- PdPt3S4 [P42/m]: HSE06 calculated smallest direct gap 1.35 eV, density 10.01 g/cc, decomposition energy (negative if stable) 39 meV atom⁻¹
- IrRu$_3$Sn$_6$LaTe$_6$ [R$\bar{3}$]: r²SCAN calculated smallest direct gap 0.98 eV
- Ga$_6$Mg$_5$O$_{14}$ [P$\bar{1}$]: r²SCAN calculated smallest direct gap 3.61 eV
- Cs2HgSiSe4 [Fddd]: HSE06 calculated smallest direct gap 2.78 eV
- Zn$_2$Sb$_3$As [P2$_1$/c]: HSE06 calculated smallest direct gap 0.87 eV
- IrOs2SbTe5 [Pnma]: r²SCAN calculated smallest direct gap 0.75 eV
- MoS$_2$ [P6$_3$/mmc]: HSE06+D3 calculated smallest direct gap 2.31 eV, density 5.29 g/cc, decomposition energy (negative if stable) 8 meV atom⁻¹ [observed: density 5.06 g/cm³ (hexagonal, molybdenite, 288 K)]
- UInBa$_2$S$_6$ [Pmn2$_1$]: HSE06 calculated smallest direct gap 2.14 eV
- ScVO3 [Pnma]: HSE06 calculated smallest direct gap 2.77 eV, density 4.66 g/cc, decomposition energy (negative if stable) 49 meV atom⁻¹
- CsLi$_{11}$B$_2$P$_6$O$_{16}$ [Imm2]: HSE06 calculated smallest direct gap 0.63 eV, calculated band gap including spin-orbit coupling 0.55 eV
- InSbOS$_2$ [Pnma]: HSE06 calculated smallest direct gap 1.74 eV
- AlLaSrGeO$_6$ [F$\bar{4}$3m]: HSE06 calculated smallest direct gap 5.33 eV, calculated band gap including spin-orbit coupling 5.32 eV, density 6.44 g/cc, decomposition energy (negative if stable) 57 meV atom⁻¹